Simulation summary

When the reaction Ru(tmm)(CO)3 → Ru(tmm)(CO)2* + CO (Ru(tmm)(CO)3 = tricarbonyl(trimethylenemethane)ruthenium) at a full inhibitor layer of bis(dimethylamino)dimethylsilane (bound by SiMe2(NMe2)2 + H* → SiC4H12N* + C2H7N; 0.7 per nm²) on model SiOCH: methylated a-SiO₂, 2.8 Si-CH₃ nm⁻², 1.4 OH nm⁻² (slab cell with a surface area of 1.45 nm²) is calculated with HSE06-D3(BJ)//r2SCAN+rVV10 (remark: not checked against measurements; from a constrained structure, not a true saddle; one patch of a glass that a learned potential made; the constraint may raise the top; the slab may have a lower form), the energy of the transition state with respect to the separated reactants is 2.20 eV, the transition-state energy relative to the adsorbed state is 2.87 eV and the change in transition-state energy due to the inhibitor (inhibited − uninhibited, most favorable site on each) is 1.04 eV. We ran LAK ΔSCF on r2SCAN geometries on an Al atom (bonded to 5 O at 1.79 to 2.05 Å; 5.5 Å into the amorphous Al2O3 from the electrode's outer plane) in a stack of W(110)/amorphous Al₂O₃/W(110) stack (remark: atoms' shifts narrowly missed their lab check; one small model of the interface; the stack has a lower, rebuilt form; the shift's zero is unsure by a few tenths of an eV; the frozen core made Al's shifts 12% off in test molecules) and found that its aluminum 2p binding energy minus its average over the amorphous Al₂O₃ region 3 to 5.5 Å away from the metal is 0.59 eV.